TASK on r2SCAN geometries gives GaAlAs2 (P-4m2) with C on 3.12% of the As sites (6.8×10²⁰ cm⁻³) (ordered alloy, periodic array of neutral dopants, at the undoped r2SCAN lattice, no spin-orbit coupling) (remark: not checked against measurements) a Γ-valley offset from the conduction band edge in the undoped material of 0.160 eV, a doping-induced shift of the Γ valley relative to the conduction band edge of -0.065 eV, an energy of the conduction valley at 0.94 of the way from Γ to M relative to the band edge in the undoped host of 0.352 eV and a doping-induced change in the separation from the CB minimum of the conduction valley at 0.94 along Γ→M of 0.029 eV.
LAK on r2SCAN geometries predicts that GaAlAs2 (P-4m2) with S on 3.12% of the As sites (6.8×10²⁰ cm⁻³) (ordered alloy, periodic array of neutral dopants, at the undoped r2SCAN lattice, no spin-orbit coupling) (remark: not checked against measurements) has a Γ-valley offset from the conduction band edge in the undoped material of 0.143 eV, a doping-induced shift of the Γ valley relative to the conduction band edge of -0.030 eV, an energy of the conduction valley at 0.94 of the way from Γ to M relative to the band edge in the undoped host of 0.248 eV and a doping-induced change in the separation from the CB minimum of the conduction valley at 0.94 along Γ→M of 0.037 eV.
TASK on r2SCAN geometries gives P-4m2 GaAlAs2 with 3.4×10²⁰ Mg atoms/cm³ occupying 3.12% of the Al positions (ordered alloy phase, periodic dopants in the neutral charge state, undoped r2SCAN lattice vectors, spin-orbit effects omitted) (remark: not checked against measurements) a Γ-valley offset from the conduction band edge in the undoped material of 0.161 eV, a doping-induced shift of the Γ valley relative to the conduction band edge of -0.006 eV, an energy of the conduction valley at 0.94 of the way from Γ to M relative to the band edge in the undoped host of 0.354 eV and a doping-induced change in the separation from the CB minimum of the conduction valley at 0.94 along Γ→M of 0.001 eV.